{"compound": "elemental silicon-I", "system": "tin-platinum pair (Sn_Si–Pt_Si), q = +1, S = 1/2, approximate Cs symmetry", "method": "HSE06", "net spin on all the Pt atoms [electrons]": 0.18, "net spin on all the Si atoms [electrons]": 0.81, "net spin on all the Sn atoms [electrons]": 0.01}